Simulation summary

The (1 0 0) surface plane of elpasolite BiKRb₂F₆ (terminated by F over 2 Rb, from the bulk band edges) was studied in r²SCAN, where its electron affinity equals 0.67 eV.